crystal; symmetry; system; method; result
α-quartz germania(0001) slab; -; 5.7 Å thick layer; MACE-MPA-0+D3(BJ) (machine-learned potential); specific surface energy 1.73 J/m^2
Sc2SeTe2; R-3m, rhombohedral; 2D form, N = 2 layers; DFT-LDA; electronic density of states near the Fermi level (within about 0.2 eV) 0.120 states/eV per atom
HfTiO4; P2/c; (001) surface, 5.1 Å film; r2SCAN+D3(BJ)-ATM; ionization energy 7.09 eV
MoGeSi(100) slab; Pnma, orthorhombic; 12.4 Å thick layer; GGA-PBEsol; specific surface energy 2.29 J/m^2